Computed values

HfTiNbN3 [P3m1] by PBEsol => lowest zone-centre optic mode frequency (negative when imaginary) 128.7 cm-1
NbTa2 [I4/mmm, No. 139] by PBEsol => lowest zone-centre optic mode frequency (negative when imaginary) 138.1 cm-1
CoCs3H6 [Fm-3m, No. 225] by SevenNet-0+D3(BJ) (machine-learned potential) => lowest zone-centre optic mode frequency (negative when imaginary) -600.9 cm-1
Sc3AsS2 [P-3m1] by PET-MAD-S 1.6 (machine-learned potential) => lowest zone-centre optic mode frequency (negative when imaginary) 124.5 cm-1
GaHg2CsTe4 [I222, No. 23] by PBEsol => lowest zone-centre optic mode frequency (negative when imaginary) 14.19 cm-1
RhClI2 [C2/m, No. 12] by PET-MAD-S 1.6+D3(BJ) (machine-learned potential) => lowest zone-centre optic mode frequency (negative when imaginary) 56.56 cm-1
CoRuTa [P63/mmc, No. 194] by PBEsol => lowest zone-centre optic mode frequency (negative when imaginary) 90.03 cm-1
Y4Mg5Ca [P4/mmm, No. 123] by PBEsol => lowest zone-centre optic mode frequency (negative when imaginary) 53.62 cm-1